Calculated properties

## elemental silicon (Si), substitutional Bi impurity adjacent to a Si interstitial (Bi_Si–Si_i), total magnetic moment 0 μB for q = +3 and 1 μB for q = +2
HISS results
remark: one charge is never the lowest (negative U); the pair isn't bound at some charges; such values missed their lab check
vertical emission energy if radiative (electron capture at charge +3): 0.71 eV
vertical photoionization energy (electron release from charge +2): 1.34 eV
vertical emission energy if radiative (hole capture at charge +2): 0.08 eV
vertical photoionization energy (hole release from charge +3): 0.70 eV

## wurtzite GaN (0001) film sandwiched between short-circuited RuO2-terminated SrRuO3(001) electrodes, 8 cation planes thick, cubic perovskite SrRuO3 strained to fit the film, single domain, at the interface that the polarization points toward
r2SCAN+rVV10 results
remark: not checked against measurements; an electrode reconstructed; an interface reacted
areal density of contacts from the film's Ga to the electrode's O: 10.1 per nm²
shortest length of contacts from the film's Ga to the electrode's O: 1.87 Å
mean length of contacts from the film's Ga to the electrode's O: 1.90 Å
areal density of contacts from the film's Ga to the electrode's Ru: 13.9 per nm²
shortest length of contacts from the film's Ga to the electrode's Ru: 2.42 Å
mean length of contacts from the film's Ga to the electrode's Ru: 2.79 Å

## α-cristobalite SiO2(101) with 4.9 single silanols per nm², reaction O-SiH2I* + H2O2 → O-SiHI(OH)* + H2O (oxidant's insertion; following O-H* + SiH2I2 → O-SiH2I* + HI; the grafted Si is bonded to one O of the surface), 1.63 nm² cell
HSE06-D3(BJ)//r2SCAN+rVV10 with a ωB97M-V cluster correction results
remark: not checked against measurements
adsorption energy before reaction (negative if bound): -0.70 eV

## Zr in place of one Mo atom 3.0 Å below the Mo(100) surface
RPBE on rescaled rev-vdW-DF2 geometries results
remark: the same calculation in rev-vdW-DF2 missed its lab check on pure metals
substitution energy (Zr taken from solid Zr, Mo returned to solid Mo): -0.16 eV
segregation energy (from the like site 4.6 Å deep, negative if this site is favored): -0.38 eV

## aqueous-phase reaction of OH⁻ with Si(OH)3-Si(SiH3)3 (Si cluster model) that breaks the Si-Si bond, 3 extra explicit H2O, [etchant] = 1 M, associative pathway
r2SCAN-D4/SMD//B3LYP-D4 results
remark: this method missed its lab check
Gibbs energy barrier at 25 °C (largest rise from the reactants or any minimum reached first): 58.4 kJ/mol
log10 of the Eyring rate per bond in s⁻¹ (25 °C, 1 mol/L of etchant): 2.6

## amorphous InGaZnO_x (In/Ga/Zn molar ratio 2/3/1), Ga atom (bonded to 4 O at 1.84 to 1.90 Å) (the lower in coupling of 2 such), sample 6, generated by quenching, no defect introduced
LAK on r2SCAN geometries results
remark: such values missed their lab check; a learned potential made the glass
quadrupole coupling C_Q of ⁷¹Ga: 8.8 MHz

## ZnO (P63mc) with B on 1.39% of the Zn sites (5.9×10²⁰ cm⁻³), periodic array of neutral dopants, at the undoped r2SCAN lattice, site symmetry 3m
r2SCAN meta-GGA results
remark: not checked against measurements
mean nearest-neighbor distance of B: 1.530 Å
shortest nearest-neighbor distance of B: 1.527 Å
longest nearest-neighbor distance of B: 1.531 Å
displacement of B from the lattice site: 0.02 Å
mean nearest-neighbor distance of the replaced atom in the undoped host: 1.973 Å

## AlN:Zr with compensating cation vacancies, layered hexagonal with the layers fixed flat, cation-site fractions 6.25% Zr and 2.08% vacant, epitaxially strained to the (0001) plane of the wurtzite phase at +1% biaxial strain, single Al44Zr3N48 SQS
r2SCAN meta-GGA results
remark: not checked against measurements
energy relative to the wurtzite film: 269.0 meV per formula unit

## wurtzite InN in P63mc, Zr on In's site, charge +1, no free-carrier scattering, 1e20 defects/cm³
HSE06 (partly with r2SCAN force constants) + T-matrix and Boltzmann transport results
remark: the same calculation in r2SCAN missed its lab check on dopants that give free carriers; the defect's scattering is probably a little low
lattice thermal conductivity at 300 K (perpendicular to c): 90.3 W/(m K)
lattice thermal conductivity at 300 K (along c): 94.9 W/(m K)

## W segregated at the Σ3 (111)[1-10] symmetric tilt grain boundary in fcc Ir, 0.77 nm² per solute atom
r2SCAN meta-GGA results
remark: this method missed its lab check
segregation energy from a substitutional site in bulk Ir (negative if bound) (most stable site): -0.08 eV

## β-Ga2O3(010) slab with a fluorinated surface holding 11.6 F per nm², reaction Ga(dmae)3* → Ga vacancy + Ga(dmae)3(g) (dmae = 2-dimethylaminoethoxide) at a top Ga atom (originally bonded to 3 F and 2 O), 1.37 nm² surface cell
HSE06-D3(BJ)//r2SCAN+rVV10 results
remark: not checked against measurements; a state may be metastable; crowded by its periodic images; the surface is metastable, as it has a lower form
desorption energy of the etch product: 6.14 eV

## 0/−1 couple of [WOF4(H2O)] in water
ωB97M-V/C-PCM//B3LYP-D4 with no outer waters and a literature proton hydration energy results
remark: the same calculation in ωB97M-V/SMD missed its lab check
standard reduction potential vs SHE: 0.21 V

## the aqueous oxidation of the In-As bond of In(OH)2(H2O)-AsH2 (a cluster model of InAs) by H2O2, 1 further explicit water, etchant at 1 mol/L, multistep oxidation
B3LYP-D4/C-PCM results
remark: this method missed its lab check; the metal has fewer neighbors than in many solids, so may react far more easily than its film; the metal may hold too few waters; ωB97M-V's barriers on metals are below measured ones
Gibbs energy rise at 25 °C (between the two points that set ωB97M-V's barrier): 99.1 kJ/mol

## bulk AlF3 in R-3c, etch reaction AlF3(s) + CH3COOH(g) → AlF2(CH3COO)(g) + HF(g)
HSE06-D3(BJ)//r2SCAN+rVV10 results
remark: only r2SCAN+rVV10 has a lab check's verdict
overall reaction energy per atom removed: 2.64 eV

## missing O atom near the interface of noncrystalline SiO2 with the β-Ga2O3(010) surface, d = 1.5 Å from interface 1 into a-SiO2, local coordination 2 × Si
HISS results
remark: one site in one model; includes a wider rearrangement of the stack; the same calculation in HSE06 missed its lab check
effective correlation energy U (charge +1): -1.91 eV

## amorphous InGaZnO_x (In/Ga/Zn molar ratio 2/1/2), O atom (bonded to 2 In, 1 Ga and 1 Zn; 3.32 Å from the defect) at an O vacancy (charge 0; the missing O was bonded to 3 In and 1 Zn; nearest metals In at 1.7 Å, Zn at 1.8 Å, In at 2.1 Å, In at 2.6 Å and Zn at 3.5 Å)
r2SCAN meta-GGA results
remark: not checked against measurements; a learned potential made the glass; with the core hole its sign may differ
initial-state O 1s binding-energy shift (relative to its element's mean in the defect-free film): -0.45 eV
initial-state O 1s binding-energy shift (relative to the same atom without the defect): -0.09 eV

## Si-Si bond oxidation in an aqueous medium with HO2⁻ as the oxidant (silicon represented by a SiF3-SiH3 cluster), 3 extra explicit H2O, [etchant] = 1 M, multistep oxidation pathway
ωB97M-V/SMD//B3LYP-D4 results
remark: this method missed its lab check; in ωB97M-V/SMD it lies below a neighboring minimum, so is no barrier from that side
Gibbs energy of the third transition state relative to the separated reactants (Si-O breaks, 25 °C): -37.9 kJ/mol

## a-InGaZnO4 at a low density of 5.53 g/cm³, O atom (bonded to 2 In and 2 Zn; to 2 In and 1 Zn without the defect; 3.70 Å from the defect) at interstitial H (charge +1; as a hydroxyl; nearest metals Ga at 2.3 Å, Zn at 2.3 Å, Zn at 2.7 Å, Ga at 2.8 Å and In at 3.0 Å)
r2SCAN meta-GGA results
remark: such values missed their lab check; a learned potential made the glass
quadrupole coupling C_Q of ¹⁷O: -1.92 MHz
field-gradient asymmetry η: 0.13

## thermal ALD of W on W(110) from W(CO)6, then HI, then H2, doses: 10 Pa for 2 s then 100 Pa for 10 s then 100 Pa for 10 s, with 5 s purges
a mean-field microkinetic model on optB88-vdW//rev-vdW-DF2 (worse than guessing on published processes) results
remark: this model missed its lab check; the model has no sink for the precursor's carbon, so any that stays limits growth; no growth of W, with solid WC favoured; that may be false, as this functional puts deposition too far uphill
net W growth per cycle (100 °C): 0.00 atoms/nm²
net W growth per cycle (300 °C): 0.00 atoms/nm²
net W growth per cycle (400 °C): 0.00 atoms/nm²

## clean GaN(10-10), F atom (bonded to Ga of the surface) of the adsorbed product of the step WF6 → WF5* + F*, at a coverage of 1.01/nm²
r2SCAN ΔSCF on r2SCAN+rVV10 geometries results
remark: its lab check passed, but had no case like this; the product may have lower forms
core-level F 1s binding energy (from the vacuum level of the adsorbate-free surface, calibrated to one measured line): 688.80 eV

## amorphous In-Zn oxide (In:Zn = 2:1), Zn atom (bonded to 5 O; 3.82 Å from the defect) at interstitial H (charge -1; as a hydroxyl; nearest metals In at 2.4 Å, In at 2.5 Å, In at 2.6 Å, Zn at 2.6 Å and In at 2.9 Å)
HSE06 on r2SCAN geometries results
remark: such values missed their lab check; a learned potential made the glass; the structure isn't a minimum in HSE06; it may ionize in a larger cell; metals trap two of the electrons, and in HSE06 such forms are almost never as stable as charge +1; includes a lasting rearrangement of the glass
quadrupole coupling C_Q of ⁶⁷Zn: 27.5 MHz

## clean (100) surface of germanium with p(2×2) ordering of buckled dimers, surface Ge atom (bonded to 3 Ge, and to Ru of the adsorbate; 0.3 Å below the adsorbate-free surface's top heavy atom) beside intact adsorbed RuCp2, at a coverage of 0.78/nm²
r2SCAN ΔSCF on r2SCAN+rVV10 geometries results
remark: its lab check passed, but had no case like this; partly dissociated, with a bond stretched by over 18%; a 3p hole stands in for the 3d one
core-level Ge 3d5/2 binding energy (from the vacuum level of the adsorbate-free surface, calibrated to one measured line): 33.34 eV
core-level Ge 3d5/2 binding-energy shift (relative to the substrate's own line): -0.46 eV
initial-state part of the Ge 3d5/2 shift (relative to the substrate's own line): -0.48 eV
final-state (screening) part of the Ge 3d5/2 shift (relative to the substrate's own line): 0.02 eV

## sinoite (disilicon dinitride oxide), O antisite on the N site (O_N), M_tot = 0 μ_B at q = -1, M_tot = 1 μ_B at q = -2, metastable state at q = -2
HISS results
remark: one charge is never the lowest (negative U); such values missed their lab check
relaxation energy (charge -1, from the geometry of charge -2): 1.93 eV
Huang Rhys factor (charge -1, from the geometry of charge -2): 50
effective phonon energy (charge -1, along the -1/-2 configuration coordinate): 35 meV
effective phonon energy (charge -2, along the -1/-2 configuration coordinate): 31 meV
emission width at 0 K (hole capture at charge -2): 0.68 eV

## bixbyite In2O3 in Ia-3, Sn on In's site next to a vacancy of In, on the In site with 6 O neighbours at a mean 2.18 Å and the In site with 6 O neighbours at a mean 2.19 Å, net spin 1 μB at charge +1 and 0 μB at charge 0
DD-r2SCAN results
remark: one charge is never the lowest (negative U); the host also self-traps holes; such values missed their lab check
emission width at 0 K (hole capture at charge 0): 0.52 eV